Calculated properties

TiTa<sub>5</sub>Al<sub>2</sub>C<sub>4</sub> (P-3m1), neutral C vacancy (next to 3 Ta and 3 Ti), 48-atom supercell, elemental reference states by BEEF-vdW (remark: doubtful: it includes the strain energy of another functional's geometry) -> ΔE<sub>f</sub> 1.85 eV
(11-20) Ga<sub>3</sub>N<sub>2</sub>P surface (P3m1), film thickness 10.2 Å by HSE12 -> calculated lowest direct band-gap energy E<sub>dir</sub> 1.258 eV
TiV<sub>2</sub>Mn (Immm), neutral Ti antisite on the vanadium site, 36 atoms per supercell by DFT-r2SCAN (remark: doubtful: the result may have an error that comes from the set-up or the analysis) -> average nearest-neighbor outward relaxation at the defect site 0.024 Å
Pd<sub>5</sub>Ag<sub>4</sub>Zn (P4/mmm) by DFT-r2SCAN -> formation enthalpy -0.19 eV per atom